r2SCAN+rVV10 predicts that a free-standing slab model of the anatase (I41/amd) TiO2 (101) surface containing 4 cation layers (2×1 cell, with 2 × (O replaced by 2 F) on each face per 39 Å² cell) (remark: the same calculation in HSE06 missed its lab check; the k-mesh can miss a band edge) has an average bulk-referenced IP of the two surfaces of 9.54 eV.

r2SCAN+rVV10 predicts that a free-standing (100) film of 8 cation layers cut from polar orthorhombic (Pca21) HfO2 (polar axis c, bare) (remark: not checked against measurements; the k-mesh can miss a band edge) has a mean IE of the two faces of 7.67 eV, an Eea averaged over the two sides of 3.38 eV and a calculated energy band gap (counting any surface states) of 4.29 eV.

one-shot HSE06 on r2SCAN+rVV10 orbitals and geometries gives a free-standing Hf0.5Zr0.5O2 slab (parent phase: polar orthorhombic Pca21, orientation: (111), cation layers: 5) (polar axis c, Hf and Zr in alternate planes, with 1 × (O replaced by N on the positive face and O replaced by F on the negative face) per 45 Å² cell) (remark: not checked against measurements; the k-mesh can miss a band edge) an ionization potential E_vac − E_VBM at the positively polarized surface of 7.35 eV, an IP (P⁻ surface) of 7.61 eV, a P+ surface electron affinity of 2.03 eV, a χ (P⁻ surface) of 2.28 eV and a calculated energy band gap (counting any surface states) of 5.32 eV.

r2SCAN+rVV10 gives a free-standing HfO2 slab (parent phase: polar orthorhombic Pca21, orientation: (100), cation layers: 6) (2 La_Hf (2nd cation layer) + 1 V_O per 1×2 cell, cell area 51 Å², clean slab, polar axis ∥ [001]) (remark: not checked against measurements; includes a move of the O vacancy to the surface; the k-mesh can miss a band edge) an ionisation energy I for the face near the dopant sites of 7.61 eV, a far-side ionization potential (IP) of 7.68 eV, a surface electron affinity on the side of the slab closer to the dopants of 3.43 eV, an EEA at the face opposite the dopant side of 3.50 eV and a calculated energy band gap (counting any surface states) of 4.18 eV.

r2SCAN+rVV10 predicts that an m-Hf0.5Zr0.5O2 (-111) slab in vacuum (P21/c, 6 cation layers) (Hf and Zr in alternate planes, bare, doped with 1 La for Hf and 1 interstitial H per 44 Å² cell, dopants in the second cation layer) (remark: not checked against measurements; the k-mesh can miss a band edge) has an ionisation energy I for the face near the dopant sites of 7.08 eV, a far-side ionization potential (IP) of 6.51 eV, a surface electron affinity on the side of the slab closer to the dopants of 3.45 eV, an EEA at the face opposite the dopant side of 2.88 eV and a calculated energy band gap (counting any surface states) of 3.63 eV.

one-shot HSE06 on r2SCAN+rVV10 orbitals and geometries gives an m-ZrO2 (111) slab in vacuum (P21/c, 4 cation layers) (no adsorbates) (remark: this method missed its lab check; the k-mesh can miss a band edge) an average bulk-referenced IP of the two surfaces of 7.96 eV.

one-shot HSE06 on r2SCAN+rVV10 orbitals and geometries gives a freestanding corundum-type Al2O3 (α phase, R-3c) nanosheet with (0001) faces and a thickness of 8 cation layers (1 adsorbed HF per face per 20 Å² surface unit cell, indices based on a 4.8 × 4.8 × 13.0 Å unit cell) (remark: this method missed its lab check; sensitive to the arrangement of H; the k-mesh can miss a band edge) an average bulk-referenced IP of the two surfaces of 10.56 eV.